- O vacancy with 2 La in place of Zr and Hf beside it near the interface of orthorhombic Hf0.5Zr0.5O2(100) on amorphous SiO2, 0.7 Å into the orthorhombic Hf0.5Zr0.5O2 from interface 1: DFT (r2SCAN) (remark: one site in one model; not checked against measurements) passivation reaction energy (negative if exothermic) exchanging atoms with double hcp La, hcp Zr and hcp Hf (Fermi level at mid-gap of orthorhombic Hf0.5Zr0.5O2) 0.04 eV